Computed values

formula	space group	case	method	Seebeck coefficient at 600 K (doping 1e+18 per cm³) [μV/K]	Seebeck coefficient at 600 K (doping 1e+19 per cm³) [μV/K]	Seebeck coefficient at 600 K (doping 1e+20 per cm³) [μV/K]	Seebeck coefficient at 600 K (doping 1e+21 per cm³) [μV/K]
orthorhombic Ba3 Se1 Te2	Immm	electron transport	HSE06 with spin–orbit coupling	-578	-381	-192	-59